Simulation summary

Task: estimate the DFT-r2SCAN result for a (100) slab of Cd$_3$Zn$_2$S$_5$ in C2 (slab thickness = 4.5 Å).
Answer: surface formation energy 0.7 J/m2